{"compound": "AlLa6Mg", "space_group": "P4/mmm", "system": "neutral vacancy on the magnesium sublattice (VMg), 32-atom cell, from the pure elements", "method": "PET-OMAD-S (machine-learned potential)", "E_f [eV]": 1.19}
{"compound": "LiNiAl2", "space_group": "Fm-3m", "system": "neutral Ni vacancy, 32-atom cell, from the pure elements", "method": "DFT-PBE", "E_f [eV]": 2.55}
{"compound": "GeO8SiSn2", "space_group": "I-4", "system": "neutral silicon on the tin site (SiSn) (4-fold site), 24-atom cell, from the pure elements", "method": "MACE-MPA-0+D3(BJ) (machine-learned potential)", "E_f [eV]": -0.77}
{"compound": "Al2B6Ru", "space_group": "R-3m", "system": "neutral boron on the aluminum site (BAl), 36-atom cell, from the pure elements", "method": "DFT-PBEsol", "remark": "doubtful: it includes the strain energy of another functional's geometry", "E_f [eV]": 0.57}
{"compound": "tetragonal TlInSe2", "space_group": "I4/mcm", "system": "neutral Se vacancy, 32-atom cell, from the pure elements", "method": "DFT-PBE", "E_f [eV]": 2.00}
{"compound": "HfS2Se2Sn", "space_group": "P2/m", "system": "neutral vacancy on the selenium sublattice (VSe), under +0.5% of biaxial strain in the (100) plane, 24-atom cell, from the pure elements", "method": "r2SCAN+rVV10", "remark": "doubtful: it includes the strain energy of another functional's geometry", "E_f [eV]": 1.50}
{"compound": "AgBaGeLiSe4", "space_group": "I-4", "system": "neutral selenium on the germanium site (SeGe), 32-atom cell, from the pure elements", "method": "PET-OMat-S (machine-learned potential)", "E_f [eV]": 2.19}
{"compound": "C15 Cu2Mg", "system": "neutral vacancy on the magnesium sublattice (VMg), 24-atom cell, Cu-rich", "method": "DFT-PBE", "E_f [eV]": 1.06}
{"compound": "hcp Hf", "space_group": "P63/mmc", "system": "neutral B interstitial, 36-atom cell, from the pure elements", "method": "DFT-r2SCAN", "remark": "doubtful: it includes the strain energy of another functional's geometry", "E_f [eV]": -0.70}
{"compound": "CrCuS2", "space_group": "R3m", "system": "neutral copper on the chromium site (CuCr), 28-atom cell, from the pure elements", "method": "DFT-r2SCAN", "remark": "doubtful: it includes the strain energy of another functional's geometry", "E_f [eV]": 2.37}
{"compound": "HfTi2NbN4", "space_group": "P3m1", "system": "neutral Nb vacancy, 32-atom cell, from the pure elements", "method": "PET-OMat-S (machine-learned potential)", "E_f [eV]": 3.02}
{"compound": "S4TiZr", "space_group": "P-3m1", "system": "neutral native sulfur interstitial (S_i), under +1% of biaxial strain in the (0001) plane, 24-atom cell, from the pure elements", "method": "DFT (LDA)", "remark": "doubtful: it includes the strain energy of another functional's geometry", "E_f [eV]": 0.53}